crystal & system & functional & remark & formation energy of a vacancy with respect to O2 at 0 K, without correction [eV] \\
\hline
polar Pca2_1 ZrO2(111) slab between the (0001) faces of two ruthenium electrodes shorted together & 6 cation planes thick, hcp Ru strained to fit the film, abrupt single-domain model, polarization counted from cubic fluorite, polarized from bottom to top, with one O vacancy just under cation plane 3 from the bottom (by its place in the cubic fluorite), on a site that is fourfold in the bulk, one per 46 Å², neutral cell & RPBE on r2SCAN+rVV10 geometries & not checked against measurements & 5.31 \\